Relaxed structures from a DFT study of the reaction Cu(acac)2* → Cu(acac)* + acac* on Al-terminated θ-CuAl2(001) precovered with 3.8 CH3 per nm²

They can include metastable forms and reference structures, such as a clean host or a free molecule. Learned potentials proposed many of the starting structures, and made any amorphous part.

A slab (Al80C7Cu30H21), relaxed in rev-vdW-DF2 with the first 60 atoms held:
138
Lattice="13.5152 0 0 0 13.5152 0 0 0 25" pbc="T T F"
Al 2.275 0.068 6
Al 5.474 0.428 6
Al 13.447 2.275 6
Al 3.131 2.635 6
Al 7.681 2.771 6
Al 10.88 3.131 6
Al 5.338 4.978 6
Al 8.537 5.338 6
Al 13.087 5.474 6
Al 2.771 5.834 6
Al 10.744 7.681 6
Al 0.428 8.041 6
Al 4.978 8.177 6
Al 8.177 8.537 6
Al 2.635 10.384 6
Al 5.834 10.744 6
Al 10.384 10.88 6
Al 0.068 11.24 6
Al 8.041 13.087 6
Al 11.24 13.447 6
Cu 0 0 7.218
Cu 9.461 1.352 7.218
Cu 5.406 2.703 7.218
Cu 1.352 4.055 7.218
Cu 10.812 5.406 7.218
Cu 6.758 6.758 7.218
Cu 2.703 8.109 7.218
Cu 12.164 9.461 7.218
Cu 8.109 10.812 7.218
Cu 4.055 12.164 7.218
Al 3.987 0.924 8.435
Al 7.186 1.284 8.435
Al 11.736 1.419 8.435
Al 1.419 1.779 8.435
Al 9.393 3.627 8.435
Al 12.591 3.987 8.435
Al 3.627 4.122 8.435
Al 6.826 4.482 8.435
Al 1.284 6.33 8.435
Al 4.482 6.69 8.435
Al 9.033 6.826 8.435
Al 12.232 7.186 8.435
Al 6.69 9.033 8.435
Al 9.889 9.393 8.435
Al 0.924 9.529 8.435
Al 4.122 9.889 8.435
Al 12.096 11.736 8.435
Al 1.779 12.096 8.435
Al 6.33 12.232 8.435
Al 9.529 12.591 8.435
Cu 0 0 9.653
Cu 9.461 1.352 9.653
Cu 5.406 2.703 9.653
Cu 1.352 4.055 9.653
Cu 10.812 5.406 9.653
Cu 6.758 6.758 9.653
Cu 2.703 8.109 9.653
Cu 12.164 9.461 9.653
Cu 8.109 10.812 9.653
Cu 4.055 12.164 9.653
Al 2.299 0.094 10.783
Al 5.5 0.439 10.809
Al 13.405 2.294 10.793
Al 3.137 2.616 10.789
Al 10.822 3.144 10.847
Al 5.35 4.971 10.812
Al 8.505 5.234 10.802
Al 2.766 5.848 10.802
Al 10.754 7.67 10.802
Al 5.005 8.259 10.802
Al 8.178 8.539 10.796
Al 2.683 10.375 10.836
Al 10.392 10.915 10.776
Al 0.108 11.229 10.791
Al 8.023 13.116 10.819
Al 11.219 13.444 10.801
Al 13.098 5.528 10.853
Al 0.422 7.994 10.865
Al 5.832 10.74 10.901
Al 7.676 2.745 10.985
Cu 13.513 0.007 12.106
Cu 1.353 4.085 12.122
Cu 10.821 5.388 12.118
Cu 6.758 6.755 12.102
Cu 2.697 8.142 12.131
Cu 12.167 9.434 12.118
Cu 8.076 10.806 12.123
Cu 4.067 12.14 12.123
Cu 9.431 1.379 12.169
Cu 5.461 2.713 12.17
Al 4.467 6.667 12.947
Al 12.625 3.886 13.015
Al 3.626 4.11 13.034
Al 9.044 6.852 12.954
Al 9.888 9.414 13.023
Al 0.89 9.648 13.024
Al 6.38 12.437 13.01
Al 4.01 0.913 13.1
Al 11.759 1.384 13.081
Al 1.518 1.753 13.053
Al 12.019 11.758 13.061
Al 1.763 12.157 13.063
Al 9.531 12.588 13.089
Al 1.744 6.196 13.417
Al 11.776 7.322 13.409
Al 7.125 8.876 13.401
Al 7.25 1.423 13.51
Al 9.908 3.47 13.487
Al 6.369 4.665 13.468
Al 3.6 10.078 13.472
C 6.5 4.95 15.442
C 1.617 6.34 15.4
C 11.935 7.226 15.392
C 6.946 8.91 15.383
C 3.824 10.005 15.447
C 7.282 1.453 15.508
C 9.886 3.768 15.457
H 10.713 4.454 15.698
H 7.338 5.617 15.694
H 12.387 6.29 15.748
H 1.214 7.306 15.734
H 7.766 0.52 15.843
H 8.958 4.213 15.836
H 1.013 5.535 15.845
H 5.574 5.456 15.759
H 2.642 6.249 15.796
H 10.915 7.285 15.804
H 12.514 8.068 15.801
H 6.118 8.291 15.755
H 7.883 8.499 15.793
H 3.964 8.978 15.816
H 6.826 9.931 15.774
H 4.66 10.622 15.804
H 6.244 1.436 15.879
H 2.897 10.399 15.891
H 7.806 2.292 15.979
H 10.056 2.819 15.987
H 6.592 4.023 16.022
